Simulation summary

* V_O defect in the interface region of a-Al2O3 on a-SiO2, 5.2 Å into the amorphous Al2O3 from interface 1, at a site bonded to 4 Al: HISS (remark: one site in one model; shallow levels aren't counted; a nearby site is lower; a lower state of another sort isn't counted; includes a wider rearrangement of the stack; a lower structure may be missing) lowest-formation-energy charge state with the Fermi level at the valence band edge of amorphous Al2O3 2 e, stable charge state at the CBM of amorphous Al2O3 -2 e